crystal  space group  system  theory  HSE06 band gap before the G0W0 quasiparticle correction [eV]
Fe3MoO6  R3  -  DFT (HSE06)  1.58
HgNi3O4  P63/mmc  -  DFT (HSE06)  1.61
monoclinic yttrium nickelate  -  start: HSE06  DFT (HSE06)  1.07
rhombohedral Fe₂AlVO₆  R3  -  DFT (HSE06)  2.33
Cu3Mn2SbO6  C2/m  start: HSE06  DFT (HSE06)  2.09
monoclinic CuMn(CO₃)₂  P2₁/c  -  DFT (HSE06)  2.92
monoclinic Cu₂Zn₂MnSnO₆  Pm  start: HSE06  DFT (HSE06)  1.77
rhombohedral HgNiTi₂O₆  R3̄  start: HSE06  DFT (HSE06)  3.48
Ag2CuSO3F4  P1  start: HSE06  DFT (HSE06)  3.70
NaFeCr4S8  F-43m  start: HSE06  DFT (HSE06)  1.55
orthorhombic FeTi₅O₁₂  F222  start: HSE06  DFT (HSE06)  1.84
monoclinic Y₂FeMoO₆  P2₁/c  start: HSE06  DFT (HSE06)  1.56
orthorhombic NiN₂O₂F₄  Pnnm  -  DFT (HSE06)  2.55
orthorhombic ZnInMoO₄  Imma  start: HSE06  DFT (HSE06)  1.61
triclinic In₃MoO₆  P1  -  DFT (HSE06)  0.76
tetragonal MgNi₂O₄  I4₁/amd  -  DFT (HSE06)  1.80
rhombohedral FeF3  R-3c  start: HSE06  DFT (HSE06)  5.44
orthorhombic InMoO₃  Pnma  start: HSE06  DFT (HSE06)  0.70
triclinic NbV₂O₆  P1  -  DFT (HSE06)  2.42
CuCd3O4  C2/m  start: HSE06  DFT (HSE06)  1.14
Y2MnMoO6  P21/c  start: HSE06  DFT (HSE06)  1.54
rhombohedral PbNiO₃ (lead nickelate)  R3̄  start: HSE06  DFT (HSE06)  1.16
trigonal VAs₂O₆  P3̄1m  start: HSE06  DFT (HSE06)  2.13
cubic LiFeCr₄S₈  F4̄3m  start: HSE06  DFT (HSE06)  1.45
monoclinic Cu₂Cd₃O₅  C2/c  start: HSE06  DFT (HSE06)  1.04
rhombohedral MgFeHfVO₆  R3  start: HSE06  DFT (HSE06)  2.36
monoclinic Li₄NbO₅  C2/c  -  DFT (HSE06)  2.69
orthorhombic Ti₃VO₈  C222  -  DFT (HSE06)  2.59
monoclinic CuMgNiO₃  Cm  start: HSE06  DFT (HSE06)  3.03